DFT results

amorphous In-Ga-Zn-O (In:Ga:Zn = 5:1:6), Zn atom (neighbours O at 1.91, 1.95 and 2.00 Å; H at 1.71 Å; nearest metal Ga at 2.82 Å; 1.71 Å from the defect) at an O vacancy holding one H (charge -1; as H on metal; the missing O was bonded to 2 In and 2 Zn; nearest metals Zn at 1.8 Å, In at 1.9 Å, In at 1.9 Å, Zn at 2.5 Å and Zn at 3.1 Å); r2SCAN (remark: not checked against measurements; a learned potential made the glass; the structure isn't a minimum in HSE06; metals trap two of the electrons, and in HSE06 such forms are almost never as stable as charge +1; without the cell's charged background, about 0.2 eV higher per unit of positive charge; with the core hole its sign may differ); initial-state Zn 1s binding energy relative to the average for zinc in the defect-free film 0.80 eV; defect-induced initial-state shift in the Zn 1s binding energy of the same atom 0.73 eV